Mo–O bond scission in MoO(N(CH3)2)* to form Mo(N(CH3)2)* and O* on Mo(110)
functional: harmonic transition-state theory on rev-vdW-DF2
remark: this method missed its lab check on barriers; no saddle, as the path falls straight to the products
log10 of the forward rate constant in s⁻¹ (200 °C): 8.4
log10 of the forward rate constant in s⁻¹ (300 °C): 9.2
log10 of the forward rate constant in s⁻¹ (400 °C): 9.7
log10 of the backward rate constant in s⁻¹ (300 °C, per site at unit coverages): 9.4